TiS2 (P63mc), sheet, 2 layers; r2SCAN+D3(BJ) (remark: doubtful); conduction band minimum below the vacuum level: 5.86 eV
SiGe (Pnnm), (100) surface, 11.1 Å film, hydrogen-capped; rMS-RPBEl (remark: doubtful: it includes the strain energy of another functional's geometry); surface energy γ relative to the bulk crystal and gas-phase H2: 0.583 J/m²
delafossite CuLaO2; r²SCAN; E_onset (α = 10 μm⁻¹): 3.049 eV; reflectance at 589 nm: 15.88 %; real refractive index (589 nm): 2.325; extinction coefficient κ (λ = 589 nm): 0.000; real refractive index (193 nm): 1.953; extinction coefficient κ (λ = 193 nm): 0.741
Fe13Si2 (C2/m), (100) surface, 11.3 Å film; HSEsol (remark: doubtful); workfunction: 4.40 eV
rhombohedral Pt3ZnMgSi (R3m, rhombohedral); LDA (remark: doubtful: it includes the strain energy of another functional's geometry); energy of mixing ΔE_mix (reference states: Mg2Pt3Si and Zn2Pt3Si, both in space group R-3m): -15.63 meV per atom
cubic Al4TaSc (F-43m, cubic), neutral tantalum vacancy, 24-atom supercell, referenced to the pure elements; OFR2; E_form: 1.64 eV
monoclinic Nb3Ti3Zr (P2_1/m, monoclinic), (100) surface, 13.3 Å thick film; HSE; electronic density of states near the Fermi level (within about 0.2 eV): 0.753 states/eV per atom
AlNiTe2Br2 (P-1); rev-vdW-DF2; computed band gap Eg: 0.00 eV
Ga2GeTe (I-42d), (110) surface, 4.2 Å film; r²SCAN; valence band maximum below the vacuum level: 5.25 eV
tetragonal Al3BN2P2 (P-4m2, tetragonal); LDA; computed largest eigenvalue gap in the neighborhood of the Fermi level: 0.277 eV; computed energy gap between occupied and unoccupied states: 0.277 eV
rhombohedral Cu2V6TiTa3 (R3m, rhombohedral); GGA-PBEsol; computed band gap Eg: 0.00 eV
tetragonal MoTa8 (I4/mmm, tetragonal); GGA-PBEsol; cell volume per atom: 17.4 Å3/atom
hexagonal Cu3Mg3Ca (P6_3/m, hexagonal), (0001) surface, 10.6 Å thick film; SG4 (remark: doubtful: it includes the strain energy of another functional's geometry); surface energy per unit area: 0.94 J/m²
monoclinic VNiO4 (C2/c, monoclinic), neutral oxygen vacancy (3-fold site), 36-atom supercell, referenced to the pure elements; HSE (remark: doubtful: it includes the strain energy of another functional's geometry); E_form: -0.55 eV
Co2NiAl3 (P4/mmm), (110) surface, 8.0 Å film; LDA; workfunction: 4.94 eV
trigonal AlNiSc (P31m, trigonal), neutral scandium vacancy, cell size N_atoms = 27; HSE; electronic density of states near the Fermi level (within about 0.4 eV): 0.505 states/eV per atom
tetragonal In3Ti (I4/mmm, tetragonal), (100) surface, 8.3 Å thick film; r2SCAN+SOC; electronic density of states near the Fermi level (within about 0.2 eV): 0.952 states/eV per atom
rhombohedral MnIn4CuSe8 (R3m, rhombohedral), neutral indium vacancy (4-fold site), cell size N_atoms = 28; HSE; total magnetic moment per cell: 5.006 μ_B; largest local magnetic moment (spin contribution): 3.998 μ_B
AgIrMoW, (001)-oriented slab, roughly 10 angstroms thick, using the ordered phase's crystallographic axes, outermost molybdenum atoms replaced by ruthenium; r²SCAN; computed band gap Eg: 0.00 eV
cubic V2HfO7 (Pa-3, cubic); rev-vdW-DF2 (remark: doubtful: it includes the strain energy of another functional's geometry); E_f: -2.88 eV per atom
tetragonal AuPdTi (I4mm, tetragonal); r2SCAN+SOC; cell volume per atom: 15.9 Å3/atom
NaZnHgGaO4 (I-4); HSE; directionally averaged hole effective mass (harmonic mean): 0.807 mₑ; energy of mixing ΔE_mix (reference states: NaHg2GaO4 and NaZn2GaO4, both in space group I-42m): -10.99 meV per atom
rhombohedral ordered In0.75Ga0.25Se (R3m, rhombohedral), selenium-site bismuth (site 3 of 4), 1 out of 16; r2SCAN+D3(BJ); substitutional energy: 1.93 eV
hexagonal Au2Nb (P6/mmm, hexagonal), gold-site antimony, 1 out of 18; GGA-PBEsol (remark: doubtful); substitutional energy: 1.62 eV